Simulation summary

Compound  Case  Functional  Remark  Zn 1s binding energy shift in the initial-state approximation, relative to the Zn mean in the pristine film [eV]  Initial-state Zn 1s core-level binding energy shift relative to the same atom in the defect-free structure [eV]
amorphous InGaZnO4  Zn atom (bonded to 4 O; 3.92 Å from the defect) at an O vacancy (charge +2; the missing O was bonded to 1 In and 3 Zn; nearest metals Zn at 2.0 Å, Zn at 2.1 Å, In at 2.3 Å, Zn at 2.6 Å and In at 3.2 Å)  DFT-r2SCAN  not checked against measurements; a learned potential made the glass; without the cell's charged background, about 0.2 eV higher per unit of positive charge; with the core hole its sign may differ  0.47  0.43
amorphous In-Zn oxide (In:Zn = 1:1)  Zn atom (bonded to 4 O; 2.05 Å from the defect) at an O vacancy (charge +2; the missing O was bonded to 2 In and 2 Zn; nearest metals Zn at 2.1 Å, In at 2.3 Å, In at 2.5 Å, Zn at 3.0 Å and Zn at 3.1 Å)  DFT-r2SCAN  not checked against measurements; a learned potential made the glass; without the cell's charged background, about 0.2 eV higher per unit of positive charge; with the core hole its sign may differ  -0.16  -0.06
amorphous Ga-Zn-O with Ga:Zn = 1:5  Zn atom (bonded to 4 O; 3.66 Å from the defect) at an O vacancy (charge 0; the missing O was bonded to 1 Ga and 3 Zn; nearest metals Zn at 1.3 Å, Zn at 1.6 Å, Zn at 1.8 Å, Ga at 2.3 Å and Zn at 3.3 Å)  DFT-r2SCAN  not checked against measurements; a learned potential made the glass; with the core hole its sign may differ  0.75  -0.05
In-Ga-Zn oxide (amorphous, 3:2:1 metal atomic ratio)  Zn atom (bonded to 4 O; 3.89 Å from the defect) at an O vacancy holding one H (charge +1; as H on metal; the missing O was bonded to 2 In and 1 Zn; nearest metals In at 1.9 Å, Zn at 2.3 Å, In at 2.6 Å, Ga at 2.9 Å and Ga at 3.3 Å)  DFT-r2SCAN  not checked against measurements; a learned potential made the glass; includes a lasting rearrangement of the glass; without the cell's charged background, about 0.2 eV higher per unit of positive charge; with the core hole its sign may differ  0.68  0.17
In-Ga-Zn oxide (amorphous, 1:3:6 metal atomic ratio)  Zn atom (bonded to 4 O; 3.96 Å from the defect) at an O vacancy (charge +2; the missing O was bonded to 1 In, 2 Ga and 1 Zn; nearest metals Zn at 2.3 Å, In at 2.6 Å, Ga at 2.8 Å, Ga at 2.9 Å and Ga at 3.1 Å)  DFT-r2SCAN  not checked against measurements; a learned potential made the glass; without the cell's charged background, about 0.2 eV higher per unit of positive charge; with the core hole its sign may differ  -0.04  0.27
In-Ga-Zn oxide (amorphous, 2:1:2 metal atomic ratio)  Zn atom (bonded to 4 O; 3.62 Å from the defect) at an O vacancy holding one H (charge -1; as H on metal; the missing O was bonded to 2 In and 2 Zn; nearest metals Zn at 2.0 Å, In at 2.1 Å, In at 2.3 Å, Zn at 2.4 Å and Ga at 2.7 Å)  DFT-r2SCAN  not checked against measurements; a learned potential made the glass; it may ionize in a larger cell; metals trap two of the electrons, and in HSE06 such forms are almost never as stable as charge +1; without the cell's charged background, about 0.2 eV higher per unit of positive charge; with the core hole its sign may differ  0.26  -0.08
amorphous In-Zn-O with In:Zn = 1:3  Zn atom (bonded to 4 O; 2.29 Å from the defect) at interstitial H (charge +1; as a hydroxyl; nearest metals Zn at 2.3 Å, Zn at 2.4 Å, Zn at 2.5 Å, Zn at 2.6 Å and Zn at 2.7 Å)  DFT-r2SCAN  not checked against measurements; a learned potential made the glass; without the cell's charged background, about 0.2 eV higher per unit of positive charge; with the core hole its sign may differ  0.18  0.35
amorphous In-Zn-O with In:Zn = 1:2  Zn atom (with a share of the trapped electrons; neighbours O at 1.95, 1.96 and 2.07 Å; nearest metal In at 2.58 Å; 3.04 Å from the defect) at interstitial H (charge -1; as a hydroxyl; nearest metals Zn at 2.3 Å, Zn at 2.4 Å, Zn at 2.5 Å, In at 2.8 Å and Zn at 3.0 Å)  DFT-r2SCAN  not checked against measurements; a learned potential made the glass; metals trap two of the electrons, and in HSE06 such forms are almost never as stable as charge +1; without the cell's charged background, about 0.2 eV higher per unit of positive charge; with the core hole its sign may differ  0.58  0.78
amorphous In-Ga-Zn oxide (In:Ga:Zn = 3:1:1)  Zn atom (bonded to 4 O; 3.62 Å from the defect) at an O vacancy (charge +2; the missing O was bonded to 3 In and 1 Ga; nearest metals Ga at 2.1 Å, In at 2.5 Å, In at 2.5 Å, In at 2.7 Å and In at 3.3 Å)  DFT-r2SCAN  not checked against measurements; a learned potential made the glass; without the cell's charged background, about 0.2 eV higher per unit of positive charge; with the core hole its sign may differ  0.12  0.24
In-Ga-Zn oxide (amorphous, 4:2:3 metal atomic ratio)  Zn atom (bonded to 4 O; 2.63 Å from the defect) at interstitial H (charge -1; as a hydroxyl; nearest metals Zn at 2.4 Å, Zn at 2.4 Å, Ga at 2.5 Å, Zn at 2.6 Å and Ga at 2.8 Å)  DFT-r2SCAN  not checked against measurements; a learned potential made the glass; it may ionize in a larger cell; metals trap two of the electrons, and in HSE06 such forms are almost never as stable as charge +1; without the cell's charged background, about 0.2 eV higher per unit of positive charge; with the core hole its sign may differ  0.25  -0.27
amorphous Ga-Zn-O with Ga:Zn = 1:2  Zn atom (bonded to 4 O; 2.45 Å from the defect) at an O vacancy holding one H (charge +1; as H on metal; the missing O was bonded to 2 Ga and 2 Zn; nearest metals Ga at 1.7 Å, Zn at 2.5 Å, Zn at 2.7 Å, Zn at 3.4 Å and Ga at 3.6 Å)  DFT-r2SCAN  not checked against measurements; a learned potential made the glass; includes a lasting rearrangement of the glass; without the cell's charged background, about 0.2 eV higher per unit of positive charge; with the core hole its sign may differ  -0.14  -0.09
amorphous In-Ga-Zn oxide (In:Ga:Zn = 1:2:1)  Zn atom (bonded to 4 O; 3.69 Å from the defect) at interstitial H (charge -1; as H on metal; nearest metals Ga at 1.7 Å, In at 2.1 Å, In at 2.4 Å, Zn at 2.8 Å and In at 3.0 Å)  DFT-r2SCAN  not checked against measurements; a learned potential made the glass; usually not the lowest form at this charge; includes a lasting rearrangement of the glass; without the cell's charged background, about 0.2 eV higher per unit of positive charge; with the core hole its sign may differ  0.05  -0.27
In-Ga-Zn oxide (amorphous, 3:1:2 metal atomic ratio)  Zn atom (bonded to 4 O; 2.88 Å from the defect) at an O vacancy holding two H (charge +2; as one H on metal and a hydroxyl; the missing O was bonded to 4 In; nearest metals In at 2.0 Å, In at 2.2 Å, In at 2.3 Å, In at 2.5 Å and Ga at 3.5 Å)  DFT-r2SCAN  not checked against measurements; a learned potential made the glass; includes a lasting rearrangement of the glass; without the cell's charged background, about 0.2 eV higher per unit of positive charge; with the core hole its sign may differ  0.70  0.06
In-Ga-Zn oxide (amorphous, 1:3:2 metal atomic ratio)  Zn atom (bonded to 4 O; 3.03 Å from the defect) at interstitial H (charge +1; as a hydroxyl; nearest metals Zn at 2.5 Å, In at 2.7 Å, Zn at 2.8 Å, Ga at 3.0 Å and Zn at 3.0 Å)  DFT-r2SCAN  not checked against measurements; a learned potential made the glass; without the cell's charged background, about 0.2 eV higher per unit of positive charge; with the core hole its sign may differ  -0.55  0.14
amorphous Ga-Zn oxide (Ga:Zn = 1:1)  Zn atom (bonded to 4 O; 3.78 Å from the defect) at an O vacancy holding one H (charge +1; as H on metal; the missing O was bonded to 2 Ga and 2 Zn; nearest metals Zn at 1.6 Å, Zn at 1.9 Å, Ga at 3.1 Å, Zn at 3.1 Å and Ga at 3.2 Å)  DFT-r2SCAN  not checked against measurements; a learned potential made the glass; includes a lasting rearrangement of the glass; without the cell's charged background, about 0.2 eV higher per unit of positive charge; with the core hole its sign may differ  0.03  -0.08
In-Ga-Zn oxide (amorphous, 2:3:1 metal atomic ratio)  Zn atom (bonded to 4 O; 3.14 Å from the defect) at an O vacancy holding two H (charge 0; as two H on metals; the missing O was bonded to 1 In and 2 Ga; nearest metals Ga at 1.8 Å, In at 2.1 Å, Ga at 2.5 Å, Zn at 3.3 Å and Ga at 3.4 Å)  DFT-r2SCAN  not checked against measurements; a learned potential made the glass; with the core hole its sign may differ  0.16  -0.12
In-Ga-Zn oxide (amorphous, 1:1:4 metal atomic ratio)  Zn atom (bonded to 4 O; 2.32 Å from the defect) at interstitial H (charge +1; as a hydroxyl; nearest metals Zn at 2.3 Å, Zn at 2.4 Å, Zn at 2.4 Å, Zn at 2.6 Å and Zn at 2.7 Å)  DFT-r2SCAN  not checked against measurements; a learned potential made the glass; includes a lasting rearrangement of the glass; without the cell's charged background, about 0.2 eV higher per unit of positive charge; with the core hole its sign may differ  -0.09  0.08
In-Ga-Zn oxide (amorphous, 1:1:2 metal atomic ratio)  Zn atom (bonded to 3 O; to 4 O without the defect; 3.28 Å from the defect) at interstitial H (charge -1; as a hydroxyl; nearest metals Ga at 2.5 Å, Zn at 2.8 Å, In at 2.9 Å, Ga at 3.0 Å and Zn at 3.3 Å)  DFT-r2SCAN  not checked against measurements; a learned potential made the glass; metals trap two of the electrons, and in HSE06 such forms are almost never as stable as charge +1; includes a lasting rearrangement of the glass; without the cell's charged background, about 0.2 eV higher per unit of positive charge; with the core hole its sign may differ  0.54  1.13
amorphous In-Zn-O with In:Zn = 2:1  Zn atom (bonded to 4 O; to 5 O without the defect; 3.89 Å from the defect) at an O vacancy holding one H (charge +1; as H on metal; the missing O was bonded to 3 In; nearest metals In at 1.8 Å, In at 2.1 Å, In at 3.5 Å, In at 3.6 Å and In at 3.6 Å)  DFT-r2SCAN  not checked against measurements; a learned potential made the glass; includes a lasting rearrangement of the glass; without the cell's charged background, about 0.2 eV higher per unit of positive charge; with the core hole its sign may differ  -0.31  0.18
amorphous In-Ga-Zn oxide (In:Ga:Zn = 5:1:6)  Zn atom (bonded to 3 O; to 4 O without the defect; 3.24 Å from the defect) at interstitial H (charge -1; as a hydroxyl; nearest metals Zn at 2.3 Å, Zn at 2.4 Å, In at 2.7 Å, In at 2.7 Å and In at 3.1 Å)  DFT-r2SCAN  not checked against measurements; a learned potential made the glass; metals trap two of the electrons, and in HSE06 such forms are almost never as stable as charge +1; includes a lasting rearrangement of the glass; without the cell's charged background, about 0.2 eV higher per unit of positive charge; with the core hole its sign may differ  0.72  0.81
amorphous In-Ga-Zn oxide (In:Ga:Zn = 2:1:1)  Zn atom (bonded to 4 O; 2.44 Å from the defect) at interstitial H (charge -1; as a hydroxyl; nearest metals Zn at 2.4 Å, Zn at 2.5 Å, In at 2.6 Å, In at 2.8 Å and In at 3.0 Å)  DFT-r2SCAN  not checked against measurements; a learned potential made the glass; metals trap two of the electrons, and in HSE06 such forms are almost never as stable as charge +1; without the cell's charged background, about 0.2 eV higher per unit of positive charge; with the core hole its sign may differ  0.24  -0.22